Calculated properties

InGaAl2N4 [#111], Hg_Al center, sublattice concentration 1/8; r2SCAN; net spin magnetic moment per cell: 0.999 μB; maximum spin magnetic moment on a single atom: 0.127 μB